Q: What does rVV10 give for Al₂InGa in P4/mmm?
A: The calculated band gap Eg is 0.00 eV.

Task: estimate the LDA result for CaZn₂TeO₆ in R3 (remark: doubtful: it includes the strain energy of another functional's geometry).
Answer: enthalpy of formation -1.98 eV atom⁻¹